Relaxed structures from a DFT study of the reaction O-Ge(OMe)3* + H2O → O-Ge(OH)(OMe)2* + MeOH (co-reactant's ligand exchange; following O-H* + Ge(OMe)4 → O-Ge(OMe)3* + MeOH; the grafted Ge is bonded to one O of the surface) on α-cristobalite SiO2(101) with 4.9 single silanols per nm²

They can include metastable forms, forms that only their symmetry keeps from distorting, and reference structures, such as a clean host or a free molecule. Many lattices were held, and may come from another functional. Learned potentials proposed many of the starting structures, and made any amorphous part.

A slab (3 C, 1 Ge, 24 H, 67 O and 32 Si atoms), relaxed in r2SCAN+rVV10 with the first 40 atoms held:
127
Lattice="12.8567 0 0 -2.0524 12.6918 0 0 0 25" pbc="T T F"
H 7.08 2.814 6
H 3.353 5.987 6
H -0.375 9.16 6
H 8.755 12.333 6
H 1.73 0.184 6.474
H 10.859 3.357 6.474
H 7.132 6.53 6.474
H 3.405 9.703 6.474
O 5.86 1.102 7.332
O 2.133 4.275 7.332
O 11.262 7.448 7.332
O 7.535 10.621 7.332
Si 6.589 2.542 7.355
Si 2.862 5.715 7.355
Si -0.866 8.888 7.355
Si 8.264 12.061 7.355
Si 2.254 0.294 7.843
O 9.266 0.518 7.774
Si 11.383 3.467 7.843
O 5.539 3.691 7.774
Si 7.656 6.64 7.843
O 1.812 6.864 7.774
Si 3.929 9.813 7.843
O 10.942 10.037 7.774
O 0 2.816 7.898
O 9.129 5.989 7.898
O 5.402 9.162 7.898
O 1.675 12.335 7.898
Si 5.232 0.017 8.345
O 2.383 1.84 8.29
Si 1.505 3.19 8.345
O 11.512 5.013 8.29
Si 10.634 6.363 8.345
O 7.785 8.186 8.29
Si 6.907 9.536 8.345
O 4.058 11.358 8.29
O 7.806 2.577 8.414
O 4.078 5.75 8.414
O 0.351 8.923 8.414
O 9.48 12.096 8.414
Si 9.109 1.721 8.848
Si 5.379 4.891 8.85
Si 10.774 11.237 8.849
O 10.409 2.679 8.866
O 6.679 5.85 8.866
Si 1.652 8.067 8.859
O 2.956 9.02 8.866
O -0.774 12.187 8.869
O 5.24 0.645 9.833
O 1.545 3.832 9.824
O 10.67 7.012 9.82
O 6.915 10.171 9.83
O 8.941 1.143 10.348
O 5.206 4.284 10.337
O 10.511 10.658 10.331
O 1.47 7.518 10.371
O 0.126 2.137 11.233
O 9.196 5.355 11.216
Si 4.601 0.403 11.296
Si 0.889 3.565 11.269
Si 9.998 6.761 11.258
O 5.481 8.546 11.311
Si 6.282 9.951 11.295
O 1.79 11.666 11.296
O 3.587 1.61 11.65
O -0.147 4.761 11.6
O 8.984 7.965 11.605
O 5.291 11.176 11.646
Si 11.074 10.831 11.838
Si 9.454 1.382 11.865
Si 5.691 4.515 11.864
Si 1.942 7.701 11.914
O -0.316 10.177 11.92
O 10.912 0.747 12.123
O 7.163 3.901 12.133
O 3.416 7.084 12.146
O 9.579 2.951 12.221
O 5.809 6.087 12.195
O -1.632 12.389 12.237
O 5.793 0.46 12.394
Si 12.47 1.088 12.365
O 2.04 3.595 12.404
Si 8.708 4.304 12.354
O 11.156 6.753 12.39
Si 4.965 7.45 12.396
O 2.042 9.252 12.363
O 7.469 9.975 12.393
Si 1.172 10.62 12.38
Si -0.378 5.888 12.742
O 8.391 0.648 12.836
Si 3.369 2.751 12.786
O 4.648 3.749 12.832
O 0.893 6.881 12.841
Si 8.771 9.089 12.752
O 10.063 10.058 12.842
Si 5.081 12.325 12.76
O -0.15 1.754 13.835
O 8.934 4.972 13.827
O 1.135 11.343 13.815
O 5.175 8.015 13.904
H 9.85 4.951 14.144
H 0.75 1.678 14.187
O 3.047 2.116 14.239
O -0.739 5.165 14.16
H 6.09 8.177 14.176
O 8.409 8.373 14.172
O 4.904 11.642 14.217
H -0.342 4.301 14.324
H 8.762 7.488 14.32
H 6.719 2.14 14.543
H 1.662 11.082 14.599
H 3.708 1.534 14.66
H 3.649 9.186 15.331
O 5.274 0.962 15.517
C 6.136 2.12 15.47
H 5.489 2.997 15.491
Ge 4.034 12.099 15.669
O 2.714 10.971 15.943
H 9.01 0.024 16.086
C 3.086 9.593 16.176
H 6.758 10.953 16.178
H 6.806 2.14 16.334
H 2.156 9.036 16.297
C 6.57 11.896 16.699
O 5.174 12.069 16.991
H 3.676 9.513 17.092
H 7.087 11.888 17.658

A slab (2 C, 1 Ge, 22 H, 67 O and 32 Si atoms), relaxed in r2SCAN+rVV10 with the first 40 atoms held:
124
Lattice="12.8567 0 0 -2.0524 12.6918 0 0 0 25" pbc="T T F"
H 7.08 2.814 6
H 3.353 5.987 6
H -0.375 9.16 6
H 8.755 12.333 6
H 1.73 0.184 6.474
H 10.859 3.357 6.474
H 7.132 6.53 6.474
H 3.405 9.703 6.474
O 5.86 1.102 7.332
O 2.133 4.275 7.332
O 11.262 7.448 7.332
O 7.535 10.621 7.332
Si 6.589 2.542 7.355
Si 2.862 5.715 7.355
Si -0.866 8.888 7.355
Si 8.264 12.061 7.355
Si 2.254 0.295 7.843
O 9.267 0.518 7.774
Si 11.383 3.467 7.843
O 5.539 3.691 7.774
Si 7.656 6.64 7.843
O 1.812 6.864 7.774
Si 3.929 9.813 7.843
O 10.941 10.037 7.774
O 0 2.816 7.898
O 9.129 5.989 7.898
O 5.402 9.162 7.898
O 1.675 12.335 7.898
Si 5.232 0.017 8.345
O 2.383 1.84 8.29
Si 1.505 3.19 8.345
O 11.512 5.013 8.29
Si 10.634 6.363 8.345
O 7.785 8.186 8.29
Si 6.907 9.536 8.345
O 4.058 11.358 8.29
O 7.806 2.577 8.414
O 4.078 5.75 8.414
O 0.351 8.923 8.414
O 9.481 12.096 8.414
Si 9.11 1.723 8.845
Si 10.774 11.237 8.85
O 10.409 2.68 8.863
Si 5.379 4.893 8.856
O 6.68 5.849 8.865
Si 1.649 8.066 8.854
O 2.956 9.017 8.868
O -0.773 12.185 8.868
O 5.264 0.62 9.845
O 1.547 3.826 9.827
O 10.67 7.019 9.816
O 6.922 10.149 9.835
O 8.948 1.15 10.343
O 10.501 10.664 10.333
O 5.196 4.331 10.363
O 1.433 7.499 10.352
O 0.141 2.113 11.226
O 9.176 5.36 11.188
Si 9.987 6.761 11.247
Si 4.609 0.368 11.299
Si 0.896 3.546 11.273
O 5.464 8.54 11.329
Si 6.276 9.943 11.295
O 1.755 11.654 11.275
O 3.605 1.59 11.625
O -0.148 4.733 11.611
O 8.974 7.965 11.594
O 5.301 11.19 11.605
Si 11.051 10.824 11.846
Si 9.446 1.404 11.862
Si 5.671 4.533 11.901
Si 1.905 7.675 11.891
O -0.341 10.161 11.923
O 10.902 0.766 12.129
O 7.15 3.933 12.143
O 3.379 7.054 12.096
O 9.569 2.974 12.215
Si 8.698 4.327 12.347
O 5.765 6.099 12.3
O 2.025 9.228 12.329
O -1.65 12.379 12.259
O 5.762 0.382 12.441
Si 12.462 1.086 12.371
O 2.051 3.568 12.406
O 11.142 6.733 12.378
Si 4.904 7.463 12.408
O 7.45 9.957 12.406
Si 1.154 10.596 12.353
Si -0.4 5.865 12.743
O 8.365 0.682 12.812
Si 3.375 2.709 12.775
O 4.639 3.721 12.848
O 0.868 6.865 12.835
Si 8.754 9.07 12.759
O 10.039 10.05 12.846
Si 5.102 12.307 12.76
O -0.154 1.774 13.83
O 8.938 5.023 13.805
O 1.191 11.287 13.812
O 4.984 8.106 13.912
H 9.85 4.984 14.134
H 0.747 1.703 14.18
O 3.045 2.006 14.202
O -0.767 5.148 14.16
H 5.876 8.292 14.237
O 8.409 8.337 14.171
O 5.064 11.58 14.196
H -0.398 4.271 14.319
H 8.702 7.423 14.276
H 3.529 1.209 14.469
H 1.661 10.794 14.513
H 3.478 9.439 14.954
H 6.261 1.849 15.154
O 3.023 10.123 15.476
Ge 4.056 11.546 15.625
O 5.052 0.245 15.76
C 5.708 1.501 16.034
H 6.822 10.697 16.104
H 4.924 2.222 16.262
H 6.388 1.418 16.885
H 5.812 9.531 17.01
C 6.189 10.561 16.987
O 5.112 11.506 17.015
H 6.785 10.734 17.883

A slab (2 C, 1 Ge, 22 H, 67 O and 32 Si atoms), relaxed in r2SCAN+rVV10 with the first 40 atoms held:
124
Lattice="12.8567 0 0 -2.0524 12.6918 0 0 0 25" pbc="T T F"
H 7.08 2.814 6
H 3.353 5.987 6
H -0.375 9.16 6
H 8.755 12.333 6
H 1.73 0.184 6.474
H 10.859 3.357 6.474
H 7.132 6.53 6.474
H 3.405 9.703 6.474
O 5.86 1.102 7.332
O 2.133 4.275 7.332
O 11.262 7.448 7.332
O 7.535 10.621 7.332
Si 6.589 2.542 7.355
Si 2.862 5.715 7.355
Si -0.866 8.888 7.355
Si 8.264 12.061 7.355
Si 2.254 0.295 7.843
O 9.267 0.518 7.774
Si 11.383 3.467 7.843
O 5.539 3.691 7.774
Si 7.656 6.64 7.843
O 1.812 6.864 7.774
Si 3.929 9.813 7.843
O 10.941 10.037 7.774
O 0 2.816 7.898
O 9.129 5.989 7.898
O 5.402 9.162 7.898
O 1.675 12.335 7.898
Si 5.232 0.017 8.345
O 2.383 1.84 8.29
Si 1.505 3.19 8.345
O 11.512 5.013 8.29
Si 10.634 6.363 8.345
O 7.785 8.186 8.29
Si 6.907 9.536 8.345
O 4.058 11.358 8.29
O 7.806 2.577 8.414
O 4.078 5.75 8.414
O 0.351 8.923 8.414
O 9.481 12.096 8.414
Si 9.11 1.723 8.845
Si 10.773 11.237 8.849
O 10.409 2.681 8.863
Si 5.379 4.893 8.856
O 6.68 5.849 8.865
Si 1.648 8.066 8.854
O 2.956 9.017 8.868
O -0.773 12.185 8.868
O 5.262 0.624 9.843
O 1.547 3.825 9.828
O 10.668 7.021 9.816
O 6.926 10.146 9.836
O 8.951 1.149 10.344
O 10.5 10.662 10.332
O 5.198 4.329 10.362
O 1.432 7.501 10.353
O 0.136 2.118 11.23
O 9.176 5.365 11.192
Si 9.987 6.765 11.249
Si 4.607 0.372 11.296
Si 0.895 3.548 11.274
O 5.467 8.545 11.341
Si 6.281 9.947 11.297
O 1.76 11.654 11.272
O 3.601 1.592 11.626
O -0.146 4.738 11.61
O 8.975 7.969 11.601
O 5.307 11.198 11.595
Si 11.054 10.825 11.843
Si 9.449 1.405 11.863
Si 5.672 4.533 11.9
Si 1.907 7.678 11.89
O -0.337 10.162 11.916
O 10.903 0.766 12.136
O 7.152 3.933 12.144
O 3.381 7.055 12.09
O 9.572 2.976 12.212
Si 8.7 4.327 12.348
O 5.767 6.099 12.296
O 2.027 9.23 12.329
O -1.646 12.381 12.251
O 5.765 0.391 12.433
Si 12.465 1.086 12.373
O 2.049 3.569 12.409
O 11.145 6.739 12.378
Si 4.904 7.462 12.412
O 7.455 9.967 12.409
Si 1.156 10.598 12.352
Si -0.397 5.87 12.742
Si 5.102 12.313 12.749
O 8.367 0.686 12.815
Si 3.375 2.711 12.777
O 4.64 3.722 12.847
O 0.871 6.868 12.837
Si 8.758 9.078 12.763
O 10.045 10.054 12.847
O -0.148 1.764 13.836
O 8.942 5.017 13.808
O 1.185 11.293 13.807
O 4.979 8.09 13.921
H 9.855 4.982 14.132
H 0.755 1.696 14.181
O 3.048 2.012 14.206
O -0.769 5.153 14.159
O 8.414 8.35 14.178
O 5.056 11.578 14.181
H -0.387 4.283 14.326
H 8.717 7.44 14.291
H 5.87 8.266 14.252
H 3.554 1.233 14.49
H 1.663 10.816 14.516
H 6.308 1.89 15.132
H 3.43 9.464 15.065
O 2.982 10.196 15.522
Ge 4.06 11.588 15.618
O 5.065 0.303 15.718
C 5.743 1.543 16.006
H 4.974 2.279 16.241
H 6.971 12.158 16.182
H 6.744 10.396 16.252
C 6.541 11.34 16.767
H 6.416 1.435 16.861
O 5.137 11.534 16.992
H 7.008 11.314 17.752

A slab (2 C, 1 Ge, 22 H, 67 O and 32 Si atoms), relaxed in r2SCAN+rVV10 with the first 40 atoms held:
124
Lattice="12.8567 0 0 -2.0524 12.6918 0 0 0 25" pbc="T T F"
H 7.08 2.814 6
H 3.353 5.987 6
H -0.375 9.16 6
H 8.755 12.333 6
H 1.73 0.184 6.474
H 10.859 3.357 6.474
H 7.132 6.53 6.474
H 3.405 9.703 6.474
O 5.86 1.102 7.332
O 2.133 4.275 7.332
O 11.262 7.448 7.332
O 7.535 10.621 7.332
Si 6.589 2.542 7.355
Si 2.862 5.715 7.355
Si -0.866 8.888 7.355
Si 8.264 12.061 7.355
Si 2.254 0.295 7.843
O 9.267 0.518 7.774
Si 11.383 3.467 7.843
O 5.539 3.691 7.774
Si 7.656 6.64 7.843
O 1.812 6.864 7.774
Si 3.929 9.813 7.843
O 10.941 10.037 7.774
O 0 2.816 7.898
O 9.129 5.989 7.898
O 5.402 9.162 7.898
O 1.675 12.335 7.898
Si 5.232 0.017 8.345
O 2.383 1.84 8.29
Si 1.505 3.19 8.345
O 11.512 5.013 8.29
Si 10.634 6.363 8.345
O 7.785 8.186 8.29
Si 6.907 9.536 8.345
O 4.058 11.358 8.29
O 7.806 2.577 8.414
O 4.078 5.75 8.414
O 0.351 8.923 8.414
O 9.481 12.096 8.414
Si 9.111 1.723 8.846
Si 10.773 11.236 8.849
O 10.409 2.681 8.863
Si 5.38 4.894 8.853
O 6.681 5.851 8.864
Si 1.648 8.064 8.851
O 2.954 9.018 8.869
O -0.773 12.184 8.868
O 5.26 0.608 9.849
O 1.554 3.816 9.834
O 10.678 7.025 9.812
O 6.908 10.162 9.834
O 8.954 1.151 10.345
O 1.437 7.471 10.34
O 10.492 10.66 10.33
O 5.203 4.335 10.359
O 0.157 2.1 11.237
O 9.203 5.349 11.176
Si 10.001 6.755 11.244
Si 4.609 0.382 11.309
Si 0.91 3.534 11.283
O 5.459 8.551 11.321
Si 6.276 9.953 11.301
O 1.743 11.676 11.324
O 3.624 1.623 11.62
O -0.137 4.72 11.62
O 8.978 7.948 11.597
O 5.302 11.188 11.659
Si 11.054 10.807 11.839
Si 9.46 1.402 11.862
Si 5.693 4.547 11.89
Si 1.919 7.657 11.872
O -0.339 10.139 11.894
O 10.914 0.757 12.126
O 7.169 3.937 12.124
O 3.394 7.036 12.083
O 9.588 2.971 12.218
Si 8.717 4.324 12.339
O 5.8 6.115 12.281
O 2.047 9.216 12.275
O -1.639 12.359 12.26
O 5.767 0.404 12.445
Si 12.476 1.068 12.373
O 2.054 3.557 12.43
O 11.16 6.732 12.372
Si 4.915 7.462 12.392
O 7.459 9.948 12.403
Si 1.151 10.566 12.352
Si -0.385 5.862 12.742
O 8.381 0.686 12.817
Si 3.405 2.732 12.784
O 4.654 3.759 12.843
O 0.886 6.859 12.83
Si 8.759 9.057 12.759
O 10.048 10.031 12.844
Si 5.102 12.335 12.786
O -0.139 1.74 13.84
O 8.951 5.033 13.791
O 4.993 8.101 13.9
O 1.163 11.146 13.857
H 9.859 4.986 14.129
H 0.759 1.656 14.19
O 3.133 2.021 14.218
O -0.755 5.158 14.166
H 5.889 8.255 14.233
O 8.412 8.321 14.169
H -0.375 4.287 14.336
H 8.692 7.401 14.261
O 5.044 11.67 14.253
H 3.772 1.357 14.529
H 1.709 10.624 14.481
H 3.608 9.335 14.873
O 3.09 9.978 15.393
Ge 3.99 11.488 15.621
O 4.919 0.14 15.741
H 6.669 10.498 16.37
H 1.182 11.993 16.662
C 3.984 0.081 16.837
H 3.485 1.05 16.88
H 5.462 9.412 17.126
O 4.938 11.441 17.087
C 5.924 10.405 17.169
H 2.445 12.592 17.785
H 6.424 10.517 18.131

A slab (2 C, 1 Ge, 22 H, 67 O and 32 Si atoms), relaxed in r2SCAN+rVV10 with the first 40 atoms held:
124
Lattice="12.8567 0 0 -2.0524 12.6918 0 0 0 25" pbc="T T F"
H 7.08 2.814 6
H 3.353 5.987 6
H -0.375 9.16 6
H 8.755 12.333 6
H 1.73 0.184 6.474
H 10.859 3.357 6.474
H 7.132 6.53 6.474
H 3.405 9.703 6.474
O 5.86 1.102 7.332
O 2.133 4.275 7.332
O 11.262 7.448 7.332
O 7.535 10.621 7.332
Si 6.589 2.542 7.355
Si 2.862 5.715 7.355
Si -0.866 8.888 7.355
Si 8.264 12.061 7.355
Si 2.254 0.294 7.843
O 9.266 0.518 7.774
Si 11.383 3.467 7.843
O 5.539 3.691 7.774
Si 7.656 6.64 7.843
O 1.812 6.864 7.774
Si 3.929 9.813 7.843
O 10.942 10.037 7.774
O 0 2.816 7.898
O 9.129 5.989 7.898
O 5.402 9.162 7.898
O 1.675 12.335 7.898
Si 5.232 0.017 8.345
O 2.383 1.84 8.29
Si 1.505 3.19 8.345
O 11.512 5.013 8.29
Si 10.634 6.363 8.345
O 7.785 8.186 8.29
Si 6.907 9.536 8.345
O 4.058 11.358 8.29
O 7.806 2.577 8.414
O 4.078 5.75 8.414
O 0.351 8.923 8.414
O 9.48 12.096 8.414
Si 9.11 1.721 8.848
Si 5.379 4.891 8.85
Si 10.774 11.237 8.848
O 10.408 2.679 8.865
O 6.679 5.85 8.866
Si 1.652 8.068 8.859
O 2.957 9.02 8.867
O -0.774 12.187 8.869
O 5.246 0.642 9.836
O 1.543 3.833 9.823
O 10.673 7.012 9.82
O 6.911 10.171 9.831
O 8.948 1.14 10.346
O 5.203 4.284 10.337
O 10.505 10.656 10.329
O 1.471 7.518 10.371
O 0.129 2.133 11.232
O 9.193 5.355 11.21
Si 4.602 0.394 11.295
Si 0.889 3.563 11.267
Si 9.999 6.759 11.257
O 5.488 8.538 11.313
Si 6.286 9.946 11.298
O 1.79 11.658 11.281
O 3.587 1.6 11.65
O -0.148 4.757 11.602
O 8.986 7.964 11.603
O 5.291 11.166 11.66
Si 11.073 10.827 11.834
Si 9.458 1.383 11.864
Si 5.689 4.509 11.865
Si 1.941 7.7 11.913
O -0.317 10.17 11.907
O 10.914 0.75 12.132
O 7.163 3.898 12.13
O 3.416 7.085 12.145
O 9.58 2.954 12.215
O 5.804 6.08 12.203
O -1.631 12.385 12.23
Si 8.708 4.304 12.349
O 5.787 0.441 12.403
Si 12.475 1.085 12.367
O 2.045 3.596 12.396
O 11.155 6.748 12.389
Si 4.966 7.447 12.399
O 2.039 9.25 12.366
O 7.476 9.974 12.392
Si 1.167 10.618 12.369
Si -0.379 5.884 12.743
O 8.389 0.652 12.83
Si 3.367 2.744 12.782
O 4.649 3.737 12.832
O 0.893 6.878 12.84
Si 8.775 9.085 12.754
O 10.067 10.053 12.843
Si 5.086 12.322 12.767
O -0.136 1.75 13.835
O 8.931 4.974 13.821
O 1.128 11.355 13.796
O 5.172 8.015 13.906
H 9.846 4.95 14.143
H 0.769 1.682 14.176
O 3.033 2.11 14.234
O -0.739 5.166 14.163
H 6.085 8.181 14.181
O 8.413 8.366 14.171
O 4.931 11.656 14.238
H -0.333 4.308 14.338
H 8.754 7.474 14.311
H 6.636 2.173 14.542
H 1.642 11.086 14.586
H 3.685 1.518 14.655
H 3.627 9.169 15.297
O 5.238 0.948 15.523
C 6.081 2.121 15.484
H 5.421 2.986 15.547
Ge 4.011 12.094 15.664
O 2.696 10.955 15.912
C 3.059 9.574 16.139
H 6.775 2.127 16.328
H 2.126 9.022 16.25
H 6.016 11.865 16.716
O 5.124 12.076 17.015
H 3.641 9.485 17.06

A slab (2 C, 1 Ge, 22 H, 67 O and 32 Si atoms), relaxed in r2SCAN+rVV10 with the first 40 atoms held:
124
Lattice="12.8567 0 0 -2.0524 12.6918 0 0 0 25" pbc="T T F"
H 7.08 2.814 6
H 3.353 5.987 6
H -0.375 9.16 6
H 8.755 12.333 6
H 1.73 0.184 6.474
H 10.859 3.357 6.474
H 7.132 6.53 6.474
H 3.405 9.703 6.474
O 5.86 1.102 7.332
O 2.133 4.275 7.332
O 11.262 7.448 7.332
O 7.535 10.621 7.332
Si 6.589 2.542 7.355
Si 2.862 5.715 7.355
Si -0.866 8.888 7.355
Si 8.264 12.061 7.355
Si 2.254 0.294 7.843
O 9.266 0.518 7.774
Si 11.383 3.467 7.843
O 5.539 3.691 7.774
Si 7.656 6.64 7.843
O 1.812 6.864 7.774
Si 3.929 9.813 7.843
O 10.942 10.037 7.774
O 0 2.816 7.898
O 9.129 5.989 7.898
O 5.402 9.162 7.898
O 1.675 12.335 7.898
Si 5.232 0.017 8.345
O 2.383 1.84 8.29
Si 1.505 3.19 8.345
O 11.512 5.013 8.29
Si 10.634 6.363 8.345
O 7.785 8.186 8.29
Si 6.907 9.536 8.345
O 4.058 11.358 8.29
O 7.806 2.577 8.414
O 4.078 5.75 8.414
O 0.351 8.923 8.414
O 9.48 12.096 8.414
Si 9.11 1.723 8.848
Si 1.643 8.063 8.849
Si 10.781 11.239 8.849
O 10.41 2.679 8.865
Si 5.377 4.892 8.859
O 6.68 5.849 8.865
O 2.955 9.011 8.87
O -0.773 12.194 8.867
O 5.279 0.633 9.839
O 1.545 3.84 9.818
O 10.665 7.021 9.816
O 6.911 10.125 9.852
O 1.356 7.486 10.326
O 10.582 10.667 10.347
O 8.951 1.156 10.352
O 5.198 4.318 10.36
O 0.124 2.131 11.206
O 9.206 5.352 11.206
O 1.819 11.615 11.244
Si 4.629 0.353 11.287
Si 0.887 3.559 11.256
Si 10.009 6.757 11.258
Si 6.296 9.911 11.33
O 5.507 8.507 11.41
O 3.59 1.544 11.626
O -0.157 4.736 11.609
O 8.997 7.959 11.63
O 5.313 11.15 11.663
Si 1.927 7.621 11.833
Si 9.445 1.396 11.875
Si 5.672 4.513 11.9
O 3.389 6.953 11.869
Si -1.741 10.862 11.864
O -0.276 10.223 12.047
O 10.906 0.766 12.144
O 7.159 3.917 12.127
O 9.566 2.962 12.252
O 5.761 6.066 12.323
O 2.085 9.173 12.264
O -1.618 12.423 12.257
O 5.771 0.37 12.437
Si 12.464 1.112 12.362
O 2.053 3.57 12.377
Si 8.699 4.322 12.357
O 11.174 6.751 12.379
Si 4.847 7.404 12.413
O 7.493 9.958 12.426
Si 1.269 10.561 12.353
Si 3.364 2.694 12.746
Si -0.377 5.87 12.746
O 8.373 0.654 12.824
O 4.646 3.672 12.833
O 0.912 6.84 12.83
Si 8.821 9.099 12.764
O 10.088 10.088 12.84
Si 5.097 12.292 12.791
O -0.142 1.811 13.818
O 8.922 5.034 13.811
O 1.437 11.237 13.829
O 4.654 7.939 13.907
H 0.778 1.788 14.127
H 9.835 5.019 14.137
O 2.981 1.995 14.17
O -0.753 5.156 14.162
O 8.599 8.394 14.225
H -0.388 4.276 14.318
H 8.637 7.428 14.253
H 2.239 11.012 14.314
O 4.936 11.633 14.261
H 3.388 1.142 14.363
H 5.305 8.45 14.435
H 7.223 9.114 15.107
H 9.248 1.169 15.175
O 7.698 11.823 15.276
H 10.967 0.764 15.368
O 6.326 9.382 15.402
Ge 6.105 11.124 15.474
C 9.955 0.496 15.671
H 9.857 0.611 16.755
O 5.295 11.568 16.96
H 5.89 10.006 18.221
C 5.876 11.1 18.18
H 6.898 11.473 18.312
H 5.256 11.48 18.993
